Calculated properties

According to HSE06, H in an interstitial position next to a Sn atom occupying a Ge lattice site in zinc-blende SiGe in F-43m, no. 216 (ordered alloy, spin-1/2 defect with charge 0, symmetry close to C_3v) (remark: this charge is never the stable one; sensitive to the k-mesh) has a net spin on all the Ge atoms of 0.29 electrons, a net spin on all the H atoms of 0.06 electrons, a net spin on all the Si atoms of 0.38 electrons and a net spin on all the Sn atoms of 0.26 electrons. According to ωB97M-V/SMD//B3LYP-D4, the intermediate in the aqueous cleavage of the Si-B bond of SiH2(OH)-BH3⁻ (a cluster model of boron-doped silicon) by NH2O⁻ (3 further explicit waters, etchant at 1 mol/L, direct path with no adduct; at this point: with the bond whole) (remark: continuum solvation is poor at so high a charge) has a Si-B Wiberg bond order (bond to the leaving group) of 0.24, an intrinsic atomic orbital charge on the central Si of 1.23 e and an intrinsic atomic orbital charge on the leaving B of -0.34 e. At the HSE06 ΔSCF on r²SCAN geometries level, an O atom (neighbours Ga at 1.82 Å (which has 4 O), In at 2.25 Å (6 O), In at 2.31 Å (6 O), In at 2.39 Å (6 O); 2.19 Å from the defect) at an O vacancy (charge +2; the missing O was bonded to 2 In and 1 Ga; nearest metals In at 2.0 Å, In at 2.3 Å, Ga at 2.5 Å, In at 3.1 Å and In at 3.4 Å) in In-Ga-Zn oxide (amorphous, 2:1:1 metal atomic ratio) (remark: not checked against measurements; a learned potential made the glass; includes a lasting rearrangement of the glass; without the cell's charged background, about 0.2 eV higher per unit of positive charge) shows a core-level O 1s binding-energy shift (relative to its element's mean in the defect-free film) of 0.70 eV. At the rev-vdW-DF2 level, the Ni(CH₂CHCH₂)₂* → Ni(CH₂CHCH₂)(CH₂CCH₂)* + H* step on the Ni-terminated δ-Ni₂Si(100) slab (axes b < a < c) (remark: this method missed its lab check) shows an activation barrier from the adsorbed reactant of 0.98 eV. According to HSE06 on r²SCAN geometries, a Zn atom (bonded to 4 O; 3.75 Å from the defect) at an O vacancy holding one H (charge -1; as H on metal; the missing O was bonded to 1 In and 2 Zn; nearest metals Zn at 1.8 Å, In at 2.4 Å, Zn at 2.4 Å, In at 3.4 Å and Zn at 3.7 Å) in amorphous indium zinc oxide with an atomic In:Zn ratio of 1:1 (remark: such values missed their lab check; a learned potential made the glass; it may ionize in a larger cell; metals trap two of the electrons, and in HSE06 such forms are almost never as stable as charge +1) has a quadrupole coupling C_Q of ⁶⁷Zn of 16.5 MHz. According to HSE06, Zn_Hf defect near the interface between amorphous HfO₂ and the amorphous InGaZn₄O₇ beneath it (depth 2.5 Å in a-HfO₂ from interface 1, CN(O) = 7, EF at the a-InGaZn₄O₇ VBM, chemical potentials from hcp Zn and hcp Hf) (remark: one site in one model; not converged with the cell's size; a hybrid's energy for a metal is a doubtful reference; not checked against measurements) has a formation energy (charge +2) of 5.65 eV. According to LDA + Kubo-Greenwood on PBEsol geometries, Cu randomly substituted for Al in Al in Fm-3m, no. 225 (mean over directions with stationary atoms, 5.8 defects for every 100 sites of the host lattice) has a residual resistivity of 3.4 μΩ cm and a residual resistivity per defect concentration of 0.59 μΩ cm per % of sites. According to rev-vdW-DF2, the reaction MoCp(CO)2(NO)* → MoCp(CO)(NO)* + CO* on Mo(110) precovered with 9.1 NH per nm² (in-plane cell area 1.75 nm²) (remark: this method missed its lab check on clean surfaces' barriers; the layer has a lower arrangement that the search missed; the barrier may be too high, as the path starts above the reactants' lowest state) has an activation barrier from the adsorbed reactant of 1.34 eV, an energy of the transition state relative to the gas-phase reactant of -3.84 eV and an energy of the transition state less that on the clean surface, both relative to the gas of 1.75 eV. At the HSE06 level, a near-interface O vacancy with incorporated F in the Si₄O₅N₂/Si(001) stack (4.7 Å into the a-Si₄O₅N₂ from interface 1) (remark: one site in one model; its depth differs with its charge; not checked against measurements) shows a binding energy (positive if bound) relative to a free F atom (charge 0 before and after) of 5.71 eV and a binding energy (positive if bound) relative to a free F atom (Fermi level at the CBM of Si) of 5.71 eV. According to r²SCAN+rVV10, a surface O atom (bonded to 2 In, and to Hf of the adsorbate; 0.8 Å below the adsorbate-free surface's top heavy atom) beside reacted HfCl4 (split into Cl3Hf (on In and O) and Cl (on In)) on hydroxylated bixbyite In2O3(111), with 3.4 bridging OH per nm² (coverage 0.56 per nm²) (remark: other products may be lower) has a shortest bond length O-In of 2.20 Å, a longest bond length O-In of 2.23 Å and a bond length O-Hf (to the adsorbate) of 2.06 Å. At the PBEsol + Landauer transport level, the Ru-decorated Σ9 [1-10] (221) symmetrical tilt GB in CsCl-type NiAl (Ru on Al sites) (segregant areal density 1.35 nm^-2) (remark: the same calculation in r2SCAN missed its lab check on pure metals' clean boundaries; a lower structure may exist; may not be converged) shows a specific resistance added to the clean boundary's of 0.11 fΩ m², a specific resistance of 1.18 fΩ m², a mean electron reflection probability of 55.6 % and a Landauer conductance per area of 0.4728 ×10¹⁵ S/m². According to HSE06, a Zr atom occupying an Al lattice site next to a N atom occupying an O lattice site in corundum (Al₂O₃) (charge +1, spin 1/2, about C1 symmetry, nucleus: Zr with 5 O at 1.97 to 2.17 Å and 1 N at 2.18 Å, part of the defect, 2.18 Å from the atom with the most spin) has a net f spin on the atom (in its PAW sphere) of 0.002 electrons. At the r²SCAN+rVV10//rev-vdW-DF2 level, surface decomposition of Ru(C₆H₆)(1,3-cyclohexadiene)* to Ru(cyclo[CCHCHCHCHCH])(1,3-cyclohexadiene)* + H* on Ru(0001) bearing 3.8 CO per nm² (1.59 nm² cell, chd: 1,3-cyclohexadiene) (remark: the same calculation in rev-vdW-DF2 missed its lab check on clean surfaces' barriers; an adsorbate's ring lies on the surface, and has nearly left its metal) shows a reverse activation barrier from the separately adsorbed products of 3.40 eV. According to r²SCAN, an In atom (neighbours O at 2.07, 2.16, 2.18 and 2.31 Å; nearest metal Ga at 2.85 Å; 5.14 Å from the defect) with the most spin in its sphere at an O vacancy holding one H (charge 0; as H on metal; the missing O was bonded to 1 In, 1 Ga and 2 Zn; nearest metals Zn at 2.0 Å, Zn at 2.0 Å, Ga at 2.5 Å, In at 2.6 Å and Ga at 3.3 Å) in amorphous InGaZnO4 (remark: a learned potential made the glass; this form is never the stable one in HSE06) has a net s spin on the atom (in its PAW sphere) of 0.102 electrons, a net p spin on the atom (in its PAW sphere) of 0.072 electrons and a net d spin on the atom (in its PAW sphere) of 0.009 electrons. At the G0W0@ωB97X-D3(BJ)//ωB97X-D3(BJ) level, gaseous TiCl4(CO) (name: carbonyltetrachlorotitanium) (remark: not checked against measurements) shows a binding energy of occupied level 1 (counted from the highest, with levels of like energy grouped) of 11.7 eV, a binding energy of occupied level 2 (counted from the highest, with levels of like energy grouped) of 11.9 eV, a binding energy of occupied level 3 (counted from the highest, with levels of like energy grouped) of 12.8 eV, a binding energy of occupied level 4 (counted from the highest, with levels of like energy grouped) of 13.1 eV, a binding energy of occupied level 5 (counted from the highest, with levels of like energy grouped) of 13.4 eV and a binding energy of occupied level 6 (counted from the highest, with levels of like energy grouped) of 13.8 eV. At the r²SCAN+rVV10 level, the reaction O-Zr(NMe2)3* + H2O → O-Zr(NMe2)2(OH)* + HNMe2 (co-reactant's ligand exchange; following O-H* + Zr(NMe2)4 → O-Zr(NMe2)3* + HNMe2; the grafted Zr is bonded to two O and one OH of the surface) on amorphous Ta₂O₅ with 4.7 OH groups per square nanometer (A = 1.27 nm² per surface cell) (remark: one patch of a glass that a learned potential made; the reference surface relaxed to a lower form; the starting fragment isn't quite the equation's) shows a H-N distance at the transition state (a bond that the reaction forms) of 1.68 Å, a Zr-O distance at the transition state (a bond that the reaction forms) of 3.03 Å, a O-H distance at the transition state (a bond that the reaction breaks) of 1.01 Å, a Zr-N distance at the transition state (a bond that the reaction breaks) of 2.13 Å and a lower bound on the transition state's imaginary frequency of 79 cm-1.